Computed values

zinc-blende indium monophosphide (space group F-43m, cubic), In interstitial, charge +1, atom: P with 5 In at 2.57 to 2.70 Å, 2.7 Å from the defect by HSE06 ΔSCF on r2SCAN geometries (remark: such values missed their lab check, which had only other elements; one k-point can split like atoms by about 0.3 eV) => P 2p core-electron binding energy shift (ΔCEBE) relative to the pristine lattice 0.28 eV